Computed values

Task: estimate the r2SCAN on r2SCAN+rVV10 geometries result for a surface Ni atom (bonded to 5 Si, and to Cl and Ti of the adsorbate; 0.3 Å above the adsorbate-free surface's top heavy atom) beside reacted TiCl4 (split into Cl3Ti (on Ni and Si) and Cl (on Si)) on bare NiSi(010), in the setting Pnma, whose b is the shortest axis (coverage 0.89 per nm²) (remark: the thin slab distorts; the surface is metastable, as it has a lower form; other products may be lower).
Answer: Bader charge of Ni (ground state) -0.19 e and Bader charge of Ni (with the core hole, counting its charge) 0.14 e